Calculated properties

the reaction Mo(PF3)6(g) + 18 H2O(g) → Mo(s) + 9 O2(g) + 6 PH3(g) + 18 HF(g) by ωB97M(2) with measured sublimation enthalpies (remark: the same calculation in ωB97M-V missed its lab check) -> heat of reaction at 298 K (ΔH) 55.78 eV
NiSi$_2$(s) formation via Ni(CH$_2$CHCH$_2$)$_2$(g) + 2 SiH$_4$(g) → NiSi$_2$(s) + 2 CH$_3$CHCH$_2$(g) + 3 H$_2$(g) by CCSD(T) with measured sublimation enthalpies and rev-vdW-DF2's formation energy of the solid -> heat of reaction at 298 K (ΔH) -3.02 eV
the reaction NbCl5(g) + 11/2 SiHCl3(g) + H2(g) → NbSi2(s) + 7/2 SiCl4(g) + 15/2 HCl(g) by ωB97M-V with measured sublimation enthalpies and rev-vdW-DF2's formation energy of the solid (remark: this method missed its lab check) -> heat of reaction at 298 K (ΔH) 2.41 eV
reaction 3 Mo(CO)6(g) + 2 Si2Cl6(g) → Mo3Si(s) + 3 SiCl4(g) + 18 CO(g) by CCSD(T) with measured sublimation enthalpies and rev-vdW-DF2's formation energy of the solid -> heat of reaction at 298 K (ΔH) 5.99 eV
reaction 1/2 [Cu(Me-amd)]2(g) + [AlI3]2(g) + 5/2 H2(g) → CuAl2(s) + CH3CHNCH3(g) + HCN(g) + 6 HI(g), Me-amd: N,N'-dimethylacetamidinate by ωB97M(2) with measured sublimation enthalpies and rev-vdW-DF2's formation energy of the solid (remark: the same calculation in ωB97M-V missed its lab check) -> heat of reaction at 298 K (ΔH) 7.66 eV
reaction of IrF$_6$ vapor with 3 equiv of H$_2$ gas yielding solid iridium and 6 equiv of HF gas by CCSD(T) with measured sublimation enthalpies -> heat of reaction at 298 K (ΔH) -7.90 eV
reaction Rh(acac)(CO)2(g) + 3/2 CH3OH(g) → Rh(s) + 3/2 HCHO(g) + 3/2 C2H2(g) + 4 CO(g) + 7/2 H2(g), acac: acetylacetonate by ωB97M-V with measured sublimation enthalpies (remark: this method missed its lab check) -> heat of reaction at 298 K (ΔH) 7.04 eV
reaction 1/2 [RuCl2(CO)3]2(g) + SiH4(g) → Ru(s) + SiCl2(g) + 3 CO(g) + 2 H2(g) by ωB97M(2) with measured sublimation enthalpies (remark: the same calculation in ωB97M-V missed its lab check) -> heat of reaction at 298 K (ΔH) 2.48 eV
reaction Ti(C6H6)2(g) + Al(C2H5)3(g) → TiAl(s) + 3/2 C6H6(g) + 9/2 C2H4(g) by ωB97M-V with measured sublimation enthalpies and rev-vdW-DF2's formation energy of the solid (remark: this method missed its lab check) -> heat of reaction at 298 K (ΔH) 1.26 eV
the reaction 7/2 [Al(N(CH3)2)3]2(g) + TiF4(g) → Al3Ti(s) + 4 Al(N(CH3)2)2F(g) + 13 CH3NCH2(g) + 13/2 H2(g) by ωB97M-V with measured sublimation enthalpies and rev-vdW-DF2's formation energy of the solid (remark: this method missed its lab check) -> heat of reaction at 298 K (ΔH) 23.61 eV
reaction 1/2 [Cu(Me-amd)]2(g) + 8/3 [AlH(CH3)2]2(g) → CuAl(s) + 1/3 Al(Me-amd)(CH3)2(g) + 2/3 AlH2(Me-amd)(g) + 10/3 Al(CH3)3(g) + 2 H2(g), Me-amd: N,N'-dimethylacetamidinate by ωB97M(2) with measured sublimation enthalpies and rev-vdW-DF2's formation energy of the solid (remark: the same calculation in ωB97M-V missed its lab check) -> heat of reaction at 298 K (ΔH) 0.11 eV
reaction Sc(Me-amd)Cp2(g) + 23/4 [AlH(CH3)2]2(g) → Al3Sc(s) + 12/5 AlCp(g) + 61/10 Al(CH3)3(g) + 2 HCN(g) + 59/10 H2(g) + 47/10 CH4(g), Me-amd: N,N'-dimethylacetamidinate by ωB97M-V with measured sublimation enthalpies and rev-vdW-DF2's formation energy of the solid (remark: this method missed its lab check) -> heat of reaction at 298 K (ΔH) 8.12 eV
the reaction 2 Ni(PF3)4(g) + SiH3N(CH3)2(g) → Ni2Si(s) + 8 PF3(g) + CH3NCH2(g) + 2 H2(g) by ωB97M-V with measured sublimation enthalpies and rev-vdW-DF2's formation energy of the solid (remark: this method missed its lab check) -> heat of reaction at 298 K (ΔH) 1.66 eV
reaction 4/3 AlH3(N(CH3)3)(g) + IrCl(CO)3(g) → IrAl(s) + 1/3 AlCl3(g) + 4/3 N(CH3)3(g) + 3 CO(g) + 2 H2(g) by ωB97M(2) with measured sublimation enthalpies and rev-vdW-DF2's formation energy of the solid (remark: the same calculation in ωB97M-V missed its lab check) -> heat of reaction at 298 K (ΔH) -0.85 eV
reaction Mo((CH3)3CN)2(N(CH3)2)2(g) + 2 SiH4(g) → MoSi2(s) + 2 CH3C(CH2)CH3(g) + 2 CH3NCH2(g) + 6 H2(g) + N2(g) by ωB97M(2) with measured sublimation enthalpies and rev-vdW-DF2's formation energy of the solid (remark: the same calculation in ωB97M-V missed its lab check) -> heat of reaction at 298 K (ΔH) 0.81 eV
reaction Ni(iPr-dad)2(g) + 3 AlH3(N(CH3)3)(g) → NiAl3(s) + 4 CH3CH(CH3)NCH2(g) + 3 N(CH3)3(g) + 5/2 H2(g), iPr-dad: 1,4-diisopropyl-1,4-diazabutadiene by ωB97M-V with measured sublimation enthalpies and rev-vdW-DF2's formation energy of the solid (remark: this method missed its lab check) -> heat of reaction at 298 K (ΔH) -0.90 eV